RPBE on r²SCAN+rVV10 geometries run on one Mo atom on suspended single-layer 1T-PtSe₂ with a closest-spaced pair of V_Se, one per face (remark: the same calculation in r2SCAN+rVV10 missed its lab check; may not be converged) finished: energy relative to the free atom (at the transition state for passing through) = -3.51 eV, energy relative to an adatom on the pristine sheet (at the transition state for passing through) = -2.35 eV
ωB97M-V//ωB97X-D3(BJ) run on MoOF₃⁺ formation from gas-phase MoOF₄ (e⁻ + MoOF₄ → MoOF₃⁺ + F + 2e⁻) (remark: not checked against measurements) finished: thermochemical threshold energy at 0 K = 13.49 eV
r²SCAN-D4//ωB97X-D3(BJ) run on gas-phase dissociation AsH2(tBu) → AsH2 + tBu (remark: not checked against measurements) finished: bond dissociation energy at 0 K = 2.12 eV
DFT-r2SCAN run on amorphous Ga-Zn oxide (Ga:Zn = 1:5), O atom (bonded to 1 Ga and 2 Zn; 3.77 Å from the defect) at interstitial H (charge -1; as a hydroxyl; nearest metals Zn at 2.4 Å, Zn at 2.4 Å, Zn at 2.6 Å, Zn at 2.6 Å and Zn at 2.7 Å) (remark: not checked against measurements; a learned potential made the glass; metals trap two of the electrons, and in HSE06 such forms are almost never as stable as charge +1; includes a lasting rearrangement of the glass; without the cell's charged background, about 0.2 eV higher per unit of positive charge; with the core hole its sign may differ) finished: initial-state O 1s binding-energy shift (relative to its element's mean in the defect-free film) = -0.36 eV, initial-state O 1s binding-energy shift (relative to the same atom without the defect) = 0.05 eV
rev-vdW-DF2 run on Ir(EtCp)(cod) adsorbed on Ir(111) precovered with 5.0 O per nm², 1.61 nm² cell, cod: 1,5-cyclooctadiene (remark: this method missed its lab check on clean surfaces) finished: adsorption energy (negative if bound) = -1.52 eV, change in adsorption energy from the clean surface (positive if weaker) = -0.18 eV
ωB97M-V/SMD//B3LYP-D4 run on second intermediate in the aqueous oxidation of the Si-As bond of Si(OH)3-AsH2 (a cluster model of arsenic-doped silicon) by H2O2, 3 further explicit waters, etchant at 1 mol/L, multistep oxidation; at this point: adduct finished: Si-As Wiberg bond order (bond to the leaving group) = 0.85, intrinsic atomic orbital charge on the central Si = 1.58 e, intrinsic atomic orbital charge on the leaving As = -0.16 e
RPBE-D3//r²SCAN+rVV10 run on dimethylaluminum chloride on Ge(100)(2×1) with one H on every dimer atom, molecular adsorption, coverage 0.78 nm⁻² (remark: not checked against measurements) finished: adsorption energy (against half a free [AlMe2Cl]2 molecule) = -0.02 eV
r²SCAN+rVV10//rev-vdW-DF2 run on cyclo[CCCHCHCH] adsorbed on Si-terminated ZrSi2(021) (axes c < a < b) (remark: the same calculation in rev-vdW-DF2 missed its lab check) finished: formation energy (against CH4(g) and H2(g)) = 6.07 eV
DFT-r2SCAN run on amorphous In-Ga-Zn-O (In:Ga:Zn = 1:1:2), Zn atom (bonded to 4 O; 3.21 Å from the defect) at interstitial H (charge -1; as H on metal; nearest metals Zn at 1.8 Å, In at 1.9 Å, Zn at 2.9 Å, Ga at 3.0 Å and Zn at 3.2 Å) (remark: not checked against measurements; a learned potential made the glass; usually not the lowest form at this charge; without the cell's charged background, about 0.2 eV higher per unit of positive charge; with the core hole its sign may differ) finished: initial-state Zn 1s binding-energy shift (relative to its element's mean in the defect-free film) = -0.10 eV, initial-state Zn 1s binding-energy shift (relative to the same atom without the defect) = -0.02 eV
DFT-r2SCAN run on amorphous In-Ga-Zn-O (In:Ga:Zn = 2:1:3), O atom (neighbours Zn at 1.87 Å (which has 3 O), In at 2.17 Å (6 O), In at 2.20 Å (5 O), In at 2.25 Å (5 O); 2.56 Å from the defect) at an O vacancy (charge +2; the missing O was bonded to 2 In, 1 Ga and 1 Zn; nearest metals In at 2.4 Å, In at 2.5 Å, Zn at 2.6 Å, Ga at 2.8 Å and Zn at 2.9 Å) (remark: not checked against measurements; a learned potential made the glass; without the cell's charged background, about 0.2 eV higher per unit of positive charge; with the core hole its sign may differ) finished: initial-state O 1s binding-energy shift (relative to its element's mean in the defect-free film) = 0.89 eV, initial-state O 1s binding-energy shift (relative to the same atom without the defect) = 0.75 eV
HSE06 at r²SCAN's lattice run on MgO (Fm3̄m, #225), H–N defect pair (Hᵢ–N_O), charge 0, C3v symmetry, local vibrational mode: the 2nd highest of 2, a bend or wag of H across its bond to N, 2-fold degenerate finished: harmonic wavenumber = 1208 cm-1
rev-vdW-DF2 run on cyclo[CH2CH2CH2CH2CH] adsorbed on Si-terminated IrSi(011) (axes b < a < c) finished: shortest bond from adsorbate C to surface Si = 1.92 Å, longest C-C bond length within the adsorbate = 1.56 Å